r²SCAN run on diamond cubic Si (space group Fd-3m), interstitial F, charge +1 (remark: such values missed their lab check; one k-point can split like atoms by about 0.3 eV; the frozen core may make Si's shifts 10 to 20% too large) finished: initial-state Si 2p binding-energy shift from the perfect crystal (mean over 2 atoms 1.7 Å from the defect's centre) = 1.45 eV, initial-state Si 2p binding-energy shift from the perfect crystal (mean over 6 atoms 3.1 Å from the defect's centre) = 0.30 eV, initial-state Si 2p binding-energy shift from the perfect crystal (mean over 8 atoms 4.0 Å from the defect's centre) = 0.34 eV